First-principles data

At the r2SCAN+rVV10 with PBEsol's Born charges and ε∞ level, rutile TiO2 ((110) film strained 50% of the way to the lattice of RuO2, space group Cmm2, the ideal rutile cell's axes a ≤ b, single domain at 0 K and fixed strain) (remark: this method missed its lab check; functionals disagree on how polar it is; the cell is polar, so this may be a frozen ferroelectric's response; undoped rutile TiO2 comes out much too soft) shows a lowest principal static k-value of 212, an intermediate principal value of the static permittivity tensor of 411 and a highest principal value of the static permittivity tensor of 500.
At the LDA level, MgO:Be (rock salt, 1 Be_Mg in 16 f.u.) ((111) film clamped to the lattice of VN, space group Cm, pseudocubic axes a ≤ b ≤ c, single domain at 0 K and fixed strain) (remark: the same calculation in r2SCAN+rVV10 missed its lab check; r2SCAN+rVV10 misses the rise in permittivity seen in real (Be,Mg)O films) shows a lowest principal static k-value of 9.00, an intermediate principal value of the static permittivity tensor of 9.12 and a highest principal value of the static permittivity tensor of 10.2.
At the LDA level, TiO2:Ga,Cl (rutile, 1 Ga_Ti + 1 Cl_O in 8 f.u.) (lowest-energy configuration found, relaxed at zero stress, space group Cm, ideal rutile axes a ≤ b, single domain, clamped, 0 K) (remark: the same calculation in r2SCAN+rVV10 missed its lab check; a very soft mode makes the permittivity uncertain along one axis; the cell is polar, so this may be a frozen ferroelectric's response; undoped rutile TiO2 comes out much too soft) shows a lowest principal static k-value of 41.3, an intermediate principal value of the static permittivity tensor of 102 and a highest principal value of the static permittivity tensor of 173.
At the r2SCAN+rVV10 with PBEsol's Born charges and ε∞ level, perovskite SrTiO3 ((001) film at +0.5% biaxial strain, space group Ima2, pseudocubic axes a ≤ b, single domain at 0 K and fixed strain) (remark: this method missed its lab check; a very soft mode makes the permittivity uncertain normal to the film; the cell is polar, so this may be a frozen ferroelectric's response; its symmetry isn't settled; omits the quantum motion that keeps real SrTiO3 non-polar) shows a lowest principal static k-value of 129, an intermediate principal value of the static permittivity tensor of 426 and a highest principal value of the static permittivity tensor of 468.
According to LDA, perovskite-structured PbTiO3 ((001) film at +2% biaxial strain, space group Amm2, pseudocubic axes a ≤ b, single domain at 0 K and fixed strain) (remark: the same calculation in r2SCAN+rVV10 missed its lab check; the cell is polar, so this may be a frozen ferroelectric's response) has a lowest principal static k-value of 30.2, an intermediate principal value of the static permittivity tensor of 156 and a highest principal value of the static permittivity tensor of 380.
According to PBEsol, rutile-type TiO2 with 1 substitutional Al on the Ti sublattice and 1 interstitial Li per 16-formula-unit cell (lowest-energy configuration found, relaxed at zero stress, space group Cm, ideal rutile axes a ≤ b, single domain, clamped, 0 K) (remark: the same calculation in r2SCAN+rVV10 missed its lab check; the rutile cell can't hold a distortion that may lower it; undoped rutile TiO2 comes out much too soft) has a lowest principal static k-value of 84.2, an intermediate principal value of the static permittivity tensor of 100 and a highest principal value of the static permittivity tensor of 180.
At the LDA level, perovskite-structured CaTiO3 (film with -2% biaxial strain in the (111) plane, P21/c symmetry, pseudocubic frame with a ≤ b ≤ c, single-domain state at constant strain and 0 K) (remark: the same calculation in r2SCAN+rVV10 missed its lab check; r2SCAN+rVV10 overestimates undoped CaTiO3's permittivity) shows a lowest principal static k-value of 80.5, an intermediate principal value of the static permittivity tensor of 136 and a highest principal value of the static permittivity tensor of 138.
At the LDA level, an anatase-based superlattice with TiO2 and SiO2 layers parallel to the (001) plane (3 and 1 cation planes in turn, stress-free, space group C2, the ideal anatase cell's axes a ≤ b, single domain at 0 K and fixed strain) (remark: the same calculation in r2SCAN+rVV10 missed its lab check) shows a lowest principal static k-value of 13.6, an intermediate principal value of the static permittivity tensor of 18.3 and a highest principal value of the static permittivity tensor of 21.7.
According to LDA, anatase-phase TiO2 with 2 Al substituted for Ti and 1 O atom removed in a cell of 8 formula units (lowest arrangement found, (001) film at -2% biaxial strain, space group P1, the ideal anatase cell's axes a ≤ b, single domain at 0 K and fixed strain) (remark: the same calculation in r2SCAN+rVV10 missed its lab check; the anatase cell is partly reconstructed; functionals give different forms of the anatase cell) has a lowest principal static k-value of 17.8, an intermediate principal value of the static permittivity tensor of 20.5 and a highest principal value of the static permittivity tensor of 29.2.
According to PBEsol, Ruddlesden-Popper-type Ca4Hf3O10 (stress-free, space group P21/c, the ideal Ruddlesden-Popper cell's axes a ≤ b, single domain at 0 K and fixed strain) (remark: the Ruddlesden-Popper cell can't hold tilts that may lower it) has a lowest principal static k-value of 20.7, an intermediate principal value of the static permittivity tensor of 23.7 and a highest principal value of the static permittivity tensor of 24.6.
According to PBEsol, the 8-formula-unit BaTiO3 perovskite supercell with 1 Sn substituted for Ti (sp. gr. R3m, zero-stress lattice held fixed, one domain at 0 K, pseudocubic a, b, c from shortest to longest) (remark: the same calculation in r2SCAN+rVV10 missed its lab check; the cell is polar, so this may be a frozen ferroelectric's response) has a lowest principal static k-value of 31.3, an intermediate principal value of the static permittivity tensor of 50.3 and a highest principal value of the static permittivity tensor of 50.3.
At the r2SCAN+rVV10 with PBEsol's Born charges and ε∞ level, Sr4Ti3O10:Zr (Ruddlesden-Popper structure, 1 Zr in place of Ti per 2 f.u.) (stress-free, space group C2/m, the ideal Ruddlesden-Popper cell's axes a ≤ b, single domain at 0 K and fixed strain) (remark: this method missed its lab check) shows a lowest principal static k-value of 46.3, an intermediate principal value of the static permittivity tensor of 176 and a highest principal value of the static permittivity tensor of 179.